compound & space group & method & remark & volume per atom [Å³ per atom] \\
\hline
Hf2ZrCo3 & P4/mmm & PET-OMat-S (machine-learned potential) & - & 16 \\
monoclinic Al3 Ga2 P4 Sb1 & Cm & PBEsol & - & 22 \\
orthorhombic Al1 Ir1 Mo1 & Imma & GAM & - & 15 \\
Fe5Sb4 & I4/m & SevenNet-l3i5 (machine-learned potential) & doubtful: it relaxed to a cell whose proportions differ from the given one's by over 8% & 17 \\
As2PS6 & P-31m & rev-vdW-DF2 & - & 20 \\
orthorhombic Co6 Ni6 Pd1 Pt3 & Fmm2 & PBEsol & - & 12 \\
monoclinic Pd1 Pt7 Te12 & Pm & PET-OMat-S (machine-learned potential) & - & 25 \\
triclinic Cl4 Sr1 & P-1 & MACE-MPA-0 (machine-learned potential) & - & 33 \\